First-principles data

With r2SCAN ΔSCF on r2SCAN+rVV10 geometries, we obtain for a surface Ti atom (bonded to 4 O, and to O of the adsorbate; 1.5 Å below the adsorbate-free surface's top heavy atom) beside the adsorbed product of the step OH* + EtOH → OEt* + H2O on hydroxylated anatase TiO2(001) at a terminal OH coverage of 4.7 nm⁻² (coverage 0.78 per nm²) (remark: the real surface's full reconstruction is left out; the product may have lower forms; less sure for a transition metal in a compound) a XPS chemical shift of Ti 2p3/2 from the substrate component of -0.32 eV, an initial-state contribution to the Ti 2p3/2 core-level shift relative to the substrate peak of -0.58 eV and a relaxation contribution to the Ti 2p3/2 chemical shift with respect to the substrate peak of 0.26 eV.